Computed values

r²SCAN run on monoclinic HfO2, Y_{Hf} defect, charge -1 finished: average Bader charge of 3 O atoms 2.2 Å from the defect center = -1.33 e, mean Bader charge on the 3 O atoms in the lower-valued of 2 groups at 2.3 Å from the defect centre = -1.36 e, O QTAIM charge (single atom, 2.3 Å from the defect centre, higher-valued of 2 site types there) = -1.30 e, Bader charge on a single Hf atom at 3.3 Å from the defect centre = 2.64 e, average Bader charge of 4 Hf atoms 3.4 Å from the defect center = 2.65 e, average Bader charge of 2 Hf atoms 3.5 Å from the defect center = 2.65 e
r2SCAN on r2SCAN+rVV10 geometries run on amorphous SiO2 surface at a coverage of 4.1 Si-CH3 groups per nm², O atom (in a molecule with no bond to the surface; bonded to C; accepting an H bond from O) of intact adsorbed hexafluoroacetylacetone (enol), coverage 0.69 per nm² (remark: one small patch, and a learned potential made the glass; at best metastable, as a reacted form is lower) finished: Q_Bader of O (ground state) = -1.14 e, O Bader charge (core-hole state, incl. hole charge) = -0.69 e, adsorbate Bader electron gain in the core-hole state (overstates charge transfer) = 0.08
r²SCAN run on α-Al2O3 (R-3c), C_{Al}-C_{O} complex, charge +3 finished: average Bader charge of 2 O atoms 1.9 Å from the defect center = -1.41 e, average Bader charge of 2 O atoms 2.0 Å from the defect center = -1.41 e, Bader charge on a single Al atom at 2.4 Å from the defect centre = 2.49 e, Bader charge on a single O atom at 2.5 Å from the defect centre = -1.37 e, Bader charge on a single O atom at 2.8 Å from the defect centre = -1.68 e, average Bader charge of 2 Al atoms 2.9 Å from the defect center = 2.50 e